{"compound": "[TeO(OH)5]⁻ anion in water", "system": "singlet octahedral complex", "method": "ωB97M-V/SMD//B3LYP-D4 with no outer waters", "Wiberg bond index for Te–O(oxido)": 0.93, "WBI_min(Te–OH)": 0.54, "greatest Wiberg bond index from Te to a hydroxido ligand": 0.56}
{"compound": "[TeO2(OH)]⁻ anion in water", "system": "TPY-3 geometry, singlet spin state", "method": "ωB97M-V/SMD//B3LYP-D4 with no outer waters", "Wiberg bond index for Te–O(oxido)": 1.04, "Wiberg index for the tellurium–hydroxide bond": 0.62}